DFT results

We ran r2SCAN meta-GGA on the (11-20) surface of Y3IrCu2Al3 [P-62m] (ending in Al over 2 Y and, on the other side, ending in 2 Al over IrCu2) and found that its mean surface energy is 1.38 J/m² and its mean tensile surface stress averaged over directions is 0.4 N/m.
When a neutral vacancy on the selenium sublattice in Sc3SeS3 [#214] (Se-rich limit) is calculated with r2SCAN meta-GGA, the defect formation energy is 4.26 eV.
We ran r2SCAN with HSE06 band edges on Na2PtH6 [Fm-3m] and found that its p type limit above valence band is 2.65 eV and its n type limit below conduction band is -0.27 eV.
We ran r2SCAN meta-GGA on a (110)-oriented surface of ordered Hf0.125Ti0.875N [#225] (outermost layer half a plane of Ti4N4, subsurface HfTi3N4) and found that its tensile surface stress averaged over directions is 0.1 N/m.